formula; case; functional; remark; result
2×1-reconstructed Si(001) with rebonded SB steps, otherwise H-terminated; reaction Si2H6(g) → SiH3* + SiH3* (dissociative adsorption) at the two atoms of the upper terrace's last dimer (bare Si and bare Si), cell cross-section 4.73 nm² parallel to the surface; transition-state theory on RPBE//r2SCAN+rVV10; r2SCAN+rVV10 missed its lab check on barriers; "decadic logarithm of the rate per available site in 1/s, from the gas phase over the barrier, at 1 Torr and 400 °C -3.6; decadic logarithm of the rate per available site in 1/s, from the gas phase over the barrier, at 1 Torr and 600 °C -2.4; decadic logarithm of the rate per available site in 1/s, from the gas phase over the barrier, at 1 Torr and 800 °C -1.6; decadic logarithm of the rate per available site in 1/s, from the gas phase over the barrier, at 1 Torr and 1000 °C -1.0"
SiO2(101) surface (α-cristobalite) bearing 4.9 OH/nm² as single silanols; "reaction O-MoCl4* + H2O → O-MoCl3(OH)* + HCl (co-reactant's ligand exchange; following O-H* + MoCl5 → O-MoCl4* + HCl; the grafted Mo is bonded to one O of the surface), cell cross-section 1.63 nm² parallel to the surface"; transition-state theory on HSE06-D3(BJ)//r2SCAN+rVV10; "r2SCAN+rVV10 missed its lab check on barriers; a lower path may exist; the products lie above the transition state"; "decadic logarithm of the rate per available site in 1/s, from the gas phase over the barrier, at 1 Torr and 200 °C 1.1; decadic logarithm of the rate per available site in 1/s, from the gas phase over the barrier, at 1 Torr and 300 °C 1.1; decadic logarithm of the rate per available site in 1/s, from the gas phase over the barrier, at 1 Torr and 400 °C 1.0; log10[k(100 °C)/s⁻¹], starting from the adsorbed state 0.6; log10[k(200 °C)/s⁻¹], starting from the adsorbed state 3.1; log10[k(300 °C)/s⁻¹], starting from the adsorbed state 4.7"
otherwise H-terminated Si(001)-(2×1); "reaction GeH4(g) → GeH3* + H* (dissociative adsorption; GeH3 goes to the Ge atom and H to the Si atom) at the two atoms of one dimer (bare Si and bare Ge), cell cross-section 2.36 nm² parallel to the surface"; transition-state theory on HSE06-D3(BJ)//r2SCAN+rVV10; r2SCAN+rVV10 missed its lab check on barriers; "decadic logarithm of the rate per available site in 1/s, from the gas phase over the barrier, at 1 Torr and 400 °C 3.2; decadic logarithm of the rate per available site in 1/s, from the gas phase over the barrier, at 1 Torr and 600 °C 3.2; decadic logarithm of the rate per available site in 1/s, from the gas phase over the barrier, at 1 Torr and 800 °C 3.2; decadic logarithm of the rate per available site in 1/s, from the gas phase over the barrier, at 1 Torr and 1000 °C 3.3; log10[k(400 °C)/s⁻¹], starting from the adsorbed state 9.5; log10[k(600 °C)/s⁻¹], starting from the adsorbed state 10.2"